DFT results

We ran r2SCAN+U on Li4SrCu3F12 (Im-3) and found that its electrons per atom (filled shells, Cu 3d) is 9.1, its band centre from the valence band top (filled shells, Cu 3d) is -2.29 eV, its electrons per atom (filled shells, F 2p) is 5.8 and its band centre from the valence band top (filled shells, F 2p) is -2.23 eV.
We ran r2SCAN meta-GGA on CaIn3 (I4/mmm) and found that its electrons per atom (filled shells, In 5s) is 1.3, its band centre from the Fermi level (filled shells, In 5s) is -4.93 eV, its electrons per atom (filled shells, In 5p) is 2.1 and its band centre from the Fermi level (filled shells, In 5p) is -2.65 eV.
When Mg3MnPd4 (P4/mmm) is calculated with r2SCAN meta-GGA, the electrons per atom (filled shells, Mn 3d) is 5.4, the band centre from the Fermi level (filled shells, Mn 3d) is -3.44 eV, the electrons per atom (filled shells, Pd 4d) is 9.6 and the band centre from the Fermi level (filled shells, Pd 4d) is -3.35 eV.
We ran r2SCAN meta-GGA on Zr3NiIrCuAl3 (P-6) and found that its electrons per atom (filled shells, Cu 3d) is 9.6, its band centre from the Fermi level (filled shells, Cu 3d) is -3.54 eV, its electrons per atom (filled shells, Al 3p) is 2.4 and its band centre from the Fermi level (filled shells, Al 3p) is -3.02 eV.
When C24H28B2CaN16O2 (P-1) is calculated with r2SCAN+rVV10, the electrons per atom (filled shells, B 2p) is 1.5, the band centre from the valence band top (filled shells, B 2p) is -6.70 eV, the electrons per atom (filled shells, C 2p) is 2.7, the band centre from the valence band top (filled shells, C 2p) is -4.78 eV, the electrons per atom (filled shells, O 2p) is 5.1 and the band centre from the valence band top (filled shells, O 2p) is -3.61 eV.
We ran r2SCAN meta-GGA on Ba2BiInO6 (Fm-3m) and found that its electrons per atom (filled shells, Ba 5p) is 5.9, its band centre from the valence band top (filled shells, Ba 5p) is -10.48 eV, its electrons per atom (filled shells, Bi 6s) is 0.9, its band centre from the valence band top (filled shells, Bi 6s) is -8.50 eV, its electrons per atom (filled shells, Bi 6p) is 1.1 and its band centre from the valence band top (filled shells, Bi 6p) is -3.82 eV.
We ran r2SCAN+U on KV4(P4O13)(PO4)(P2O7) (P-1) and found that its electrons per atom (filled shells, K 3p) is 6.0, its band centre from the valence band top (filled shells, K 3p) is -12.80 eV, its electrons per atom (filled shells, V 3d) is 3.0, its band centre from the valence band top (filled shells, V 3d) is -2.30 eV, its electrons per atom (filled shells, P 3p) is 1.1 and its band centre from the valence band top (filled shells, P 3p) is -6.98 eV.
We ran r2SCAN meta-GGA on YPaN2Se (I4mm) and found that its electrons per atom (filled shells, Y 4d) is 1.5, its band centre from the valence band top (filled shells, Y 4d) is -2.56 eV, its electrons per atom (filled shells, Pa 6d) is 2.2, its band centre from the valence band top (filled shells, Pa 6d) is -3.59 eV, its electrons per atom (filled shells, Pa 5f) is 1.6 and its band centre from the valence band top (filled shells, Pa 5f) is -1.62 eV.
We ran r2SCAN meta-GGA on Ca3YPt8 (R3m) and found that its electrons per atom (filled shells, Y 4d) is 2.1, its band centre from the Fermi level (filled shells, Y 4d) is -3.19 eV, its electrons per atom (filled shells, Pt 5d) is 9.1 and its band centre from the Fermi level (filled shells, Pt 5d) is -3.45 eV.
We ran r2SCAN meta-GGA on ScNiCuIn (F-43m) and found that its electrons per atom (filled shells, Sc 3d) is 2.0, its band centre from the Fermi level (filled shells, Sc 3d) is -2.19 eV, its electrons per atom (filled shells, Ni 3d) is 8.9, its band centre from the Fermi level (filled shells, Ni 3d) is -1.68 eV, its electrons per atom (filled shells, Cu 3d) is 9.7 and its band centre from the Fermi level (filled shells, Cu 3d) is -3.42 eV.
When Zr3FeRh2 (P4/mmm) is calculated with r2SCAN meta-GGA, the electrons per atom (filled shells, Zr 4d) is 3.0, the band centre from the Fermi level (filled shells, Zr 4d) is -2.69 eV, the electrons per atom (filled shells, Fe 3d) is 6.9, the band centre from the Fermi level (filled shells, Fe 3d) is -1.86 eV, the electrons per atom (filled shells, Rh 4d) is 8.3 and the band centre from the Fermi level (filled shells, Rh 4d) is -3.25 eV.
When Ba2Ti6O11N2 (Cm) is calculated with r2SCAN meta-GGA, the electrons per atom (filled shells, Ba 5p) is 5.9, the band centre from the valence band top (filled shells, Ba 5p) is -11.22 eV, the electrons per atom (filled shells, Ti 3d) is 2.0, the band centre from the valence band top (filled shells, Ti 3d) is -3.50 eV, the electrons per atom (filled shells, O 2p) is 5.0 and the band centre from the valence band top (filled shells, O 2p) is -3.09 eV.